Calculated properties

formula  case  functional  remark  result
clean Si(001) 2×1  reaction NH3(g) → NH2* + H* (dissociative adsorption) at the two atoms of one dimer (bare Si and bare Si), surface cell area 2.36 nm²  rev-vdW-DF2//r2SCAN+rVV10  not checked against measurements  adsorption energy before reaction (negative if bound) -1.48 eV; energy of reaction, from isolated reactants to product -2.10 eV
α-cristobalite SiO2(101) with 4.9 single silanols per nm²  reaction Ge-O-H* + Hf(NMe2)4 → Ge-O-Hf(NMe2)3* + HNMe2 (next cycle's ligand exchange; following O-H* + GeCl4 → O-GeCl3* + HCl and then O-GeCl3* + H2O → O-GeCl2(OH)* + HCl and then O-GeCl2(OH)* + H2O → O-GeCl(OH)2* + HCl and then O-GeCl(OH)2* + H2O → O-Ge(OH)3* + HCl; the grafted Ge is bonded to one O of the surface), 1.63 nm² cell  HSE06-D3(BJ)//r2SCAN+rVV10  not checked against measurements  adsorption energy before reaction (negative if bound) -1.42 eV; reaction energy from separated reactants to separated products, best site found -1.49 eV; reaction energy to the adsorbed product state, referenced to the separated reactants, before desorption -1.18 eV
clean (2×1)-reconstructed Si0.5Ge0.5(001) under −2.0% epitaxial strain, matched to Si  reaction Si2H6(g) → Si2H5* + H* (dissociative adsorption) at the two atoms of one dimer (bare Si and bare Si), surface cell area 2.36 nm²  rev-vdW-DF2//r2SCAN+rVV10  not checked against measurements; one random arrangement of the alloy  adsorption energy before reaction (negative if bound) -0.51 eV; energy of reaction, from isolated reactants to product -2.23 eV
β-Si3N4(0001) surface with 6.0 NH2 groups and 6.0 NH groups per nm²  etch step (*N)2(*NH)SnF + H2O(g) → (*N)2SnF(OH)···*NH2 (H2O adding across the Sn-N back bond (to *NH); Sn in place of the reacting Si atom), 1.50 nm² supercell  r2SCAN+rVV10  not checked against measurements  reactant adsorption energy (negative if bound) -0.57 eV; ΔE_rxn from isolated reactants to product -0.94 eV
clean Ge(001)-2×1, strained by +1.5% in its plane  reaction SiH3CH3(g) → SiH2CH3* + H* (dissociative adsorption) at the two atoms of one dimer (bare Ge and bare Ge), 2.64 nm² cell  RPBE//r2SCAN+rVV10  not checked against measurements  adsorption energy before reaction (negative if bound) 0.25 eV; energy of reaction, from isolated reactants to product -0.81 eV
GaN(10-10) clean surface  reaction B(C2H5)3(g) → B(C2H5)2* + C2H5* (dissociative adsorption; B(C2H5)2 goes to the N atom and C2H5 to the Ga atom) at two top atoms that surface each other across a trough (bare Ga and bare N), surface cell area 1.32 nm²  RPBE//r2SCAN+rVV10  not checked against measurements  adsorption energy before reaction (negative if bound) 0.24 eV; energy of reaction, from isolated reactants to product -0.13 eV
bare a-HfO2 slab  etch step CH3Cl(g) → CH3 (on 1 O) + Cl (on 1 Hf) (CH3Cl breaking its C-Cl bond), surface unit cell of 1.19 nm²  rev-vdW-DF2//r2SCAN+rVV10  not checked against measurements; one patch of a glass that a learned potential made  adsorption energy before reaction (negative if bound) -0.93 eV; reaction energy referenced to the separated reactants -1.51 eV